DFT results

Al₂GaN₃ (Cc) was studied in DFT (r2SCAN), where its modulus of rigidity equals 125 GPa, its modulus of elasticity equals 312 GPa, its Poisson ratio (ν) equals 0.25, its ρ_calc equals 4.27 g/cm^3, its bulk modulus equals 206 GPa and its elastic anisotropy (universal index) equals 1.2.
TlCr5Se8 (C2/m) was studied in DFT (r2SCAN), where its modulus of rigidity equals 30.2 GPa, its modulus of elasticity equals 76.1 GPa, its Poisson ratio (ν) equals 0.26, its ρ_calc equals 5.98 g/cm^3, its bulk modulus equals 51.4 GPa and its elastic anisotropy (universal index) equals 0.44.
Within DFT (r2SCAN), CaYNi2Al4 (Amm2) is found to have a modulus of rigidity of 54.0 GPa, a modulus of elasticity of 133 GPa, a Poisson ratio (ν) of 0.23, a ρ_calc of 4.07 g/cm^3, a bulk modulus of 78.7 GPa and an elastic anisotropy (universal index) of 0.53.
Within DFT (r2SCAN), GaZr₂Y (Cmcm) is found to have a modulus of rigidity of 32.4 GPa, a modulus of elasticity of 84.9 GPa, a Poisson ratio (ν) of 0.31, a ρ_calc of 5.98 g/cm^3, a bulk modulus of 73.4 GPa and an elastic anisotropy (universal index) of 0.98.
Within DFT (r2SCAN), SnZr₄C₂Se (P-6m2) is found to have a modulus of rigidity of 95.9 GPa, a modulus of elasticity of 235 GPa, a Poisson ratio (ν) of 0.23, a ρ_calc of 7.03 g/cm^3, a bulk modulus of 143 GPa and an elastic anisotropy (universal index) of 0.04.
Within DFT (r2SCAN), AgMgLaGe₂ (I-4m2) is found to have a modulus of rigidity of 32.3 GPa, a modulus of elasticity of 84.5 GPa, a Poisson ratio (ν) of 0.31, a ρ_calc of 6.43 g/cm^3, a bulk modulus of 73.4 GPa and an elastic anisotropy (universal index) of 0.32.
Measurements on Li2CN2 (I4/mmm) find a density of 1.51 g/cm³ (tetragonal). Li₂CN₂ (I4/mmm) was studied in DFT (r2SCAN), where its modulus of rigidity equals 15.6 GPa, its modulus of elasticity equals 42.5 GPa, its Poisson ratio (ν) equals 0.37, its ρ_calc equals 1.54 g/cm^3, its bulk modulus equals 48.3 GPa and its elastic anisotropy (universal index) equals 4.4.
In₂CuRh₃ (P4/mmm) was studied in DFT (r2SCAN), where its modulus of rigidity equals 73.3 GPa, its modulus of elasticity equals 194 GPa, its Poisson ratio (ν) equals 0.32, its ρ_calc equals 11 g/cm^3, its bulk modulus equals 183 GPa and its elastic anisotropy (universal index) equals 0.80.
VW14Mo (Cmmm) was studied in DFT (r2SCAN), where its modulus of rigidity equals 153 GPa, its modulus of elasticity equals 394 GPa, its Poisson ratio (ν) equals 0.29, its ρ_calc equals 18 g/cm^3, its bulk modulus equals 311 GPa and its elastic anisotropy (universal index) equals 0.04.
Within DFT (r2SCAN), Rh7Ge (Fm-3m) is found to have a modulus of rigidity of 131 GPa, a modulus of elasticity of 338 GPa, a Poisson ratio (ν) of 0.29, a ρ_calc of 12 g/cm^3, a bulk modulus of 263 GPa and an elastic anisotropy (universal index) of 0.44.
Within DFT (r2SCAN), Rb2KInF6 (Fm-3m) is found to have a modulus of rigidity of 14.0 GPa, a modulus of elasticity of 37.5 GPa, a Poisson ratio (ν) of 0.34, a ρ_calc of 3.84 g/cm^3, a bulk modulus of 38.5 GPa and an elastic anisotropy (universal index) of 4.6.
AlCaLiN₂ (P2₁/c) was studied in DFT (r2SCAN), where its modulus of rigidity equals 96.8 GPa, its modulus of elasticity equals 228 GPa, its Poisson ratio (ν) equals 0.18, its ρ_calc equals 2.98 g/cm^3, its bulk modulus equals 118 GPa and its elastic anisotropy (universal index) equals 0.18.